Computed values

Calculations on trigonal LaNiO$_{6}$Br in P312 with HSE06 hybrid DFT (remark: not the ground state; doubtful: two programs disagree under PBEsol) yield a Poisson's ratio (Hill average) of 0.322, a longitudinal speed of sound in a polycrystal of 6.289 km/s, a transverse speed of sound in a polycrystal of 3.224 km/s and an elastic Debye temperature of 462.4 K. With rSCAN, we obtain for hexagonal Y$_{5}$Ge$_{3}$ in P6$_{3}$/mcm (under 1.5 GPa) a density of states within about 0.4 eV of the Fermi level of 0.531 states/eV per atom.